Computed values

[DFT-PBE] rhombohedral elemental bismuth (R-3m), under 6 GPa pressure: change in cell volume = -12.71 %
[DFT-PBEsol] C3PbSi2 (P3m1), under 3 GPa pressure: change in cell volume = -1.708 %
[DFT-PBEsol] BrCl4Li5 (I4/mmm), under 4 GPa pressure: change in cell volume = -9.270 %
[DFT-PBEsol] matlockite (ClFPb) (P4/nmm), under 6 GPa pressure: change in cell volume = -7.923 %
[DFT-r2SCAN] BiHf2NaO6 (P4/mmm), under 5 GPa pressure: change in cell volume = -2.589 %
[DFT-PBEsol] D022 titanium trialuminide (I4/mmm), under 1.5 GPa pressure: change in cell volume = -1.300 %
[rev-vdW-DF2] STaTe3W (P3m1), under 6 GPa pressure: change in cell volume = -10.29 %
[DFT-PBEsol] AgCuCl2 (R-3m), at 8 GPa: change in cell volume = -9.630 %
[DFT-PBEsol] MgO4Sc2 (R3m), under 5 GPa pressure: change in cell volume = -3.153 %
[rev-vdW-DF2] BiIW (P-6m2), under 4 GPa pressure: change in cell volume = -6.562 %
[DFT-PBEsol] O5TaV (I4mm), under 2 GPa pressure: change in cell volume = -1.393 %
[DFT-PBEsol] C2GePb3 (P3m1), under 1 GPa pressure: change in cell volume = -1.580 %
[DFT-PBEsol] aluminum orthotantalate (P-4m2), under 6 GPa pressure: change in cell volume = -2.782 %
[DFT-PBEsol] quartz (silicon(IV) oxide) (P3221), under 16 GPa pressure: change in cell volume = -22.61 %
[DFT-PBE] zirconium(IV) silicate (R-3m), under 4 GPa pressure: change in cell volume = -4.008 %
[PBE+D3(BJ)] Al4SSeTe2 (P3m1), under 8 GPa pressure: change in cell volume = -14.95 %